Computed values

formula & case & method & remark & result \\
\hline
a-Al₂O₃ with a surface OH coverage of 7.2 per nm² & inhibitor layer of hexamethyldisilazane (bound by SiMe3(NHSiMe3) + H* → SiC3H9* + SiC3H11N), surface cell area 1.11 nm² & rev-vdW-DF2//r2SCAN+rVV10 & r2SCAN+rVV10 missed its lab check on layers' densities and losses; one patch of a glass that a learned potential made; the slab has a lower form; this layer may not form & ΔE_rxn per added molecule, 0 → 0.9 nm⁻² -0.84 eV; ΔE_rxn per added molecule, 0.9 → 1.8 nm⁻² -0.84 eV; ΔE_rxn per added molecule, 1.8 → 2.7 nm⁻² -0.68 eV; ΔE_rxn per added molecule, 2.7 → 3.6 nm⁻² 0.00 eV \\
a-HfO₂ with a surface OH coverage of 6.7 per nm² & inhibitor layer of CF3COOH (bound by CF3COOH + OH* → C2O2F3* + H2O), surface cell area 1.19 nm² & optB88-vdW//r2SCAN+rVV10 & r2SCAN+rVV10 missed its lab check on layers' densities and losses; one patch of a glass that a learned potential made & ΔE_rxn per added molecule, 0 → 0.8 nm⁻² -0.89 eV; ΔE_rxn per added molecule, 0.8 → 1.7 nm⁻² -0.91 eV; ΔE_rxn per added molecule, 1.7 → 2.5 nm⁻² -0.73 eV; ΔE_rxn per added molecule, 2.5 → 3.3 nm⁻² -0.61 eV; ΔE_rxn per added molecule, 3.3 → 4.2 nm⁻² -0.19 eV; ΔE_rxn per added molecule, 4.2 → 5 nm⁻² 0.20 eV \\